Computed values

We ran HSE06 hybrid DFT on trigonal NbTa3Ba5O15 (P3m1) (remark: doubtful: it includes the strain energy of another functional's geometry) and found that its energy of mixing from Ba5Ta4O15 and Ba5Nb4O15 in the P-3m1 structure is -5.108 meV/atom.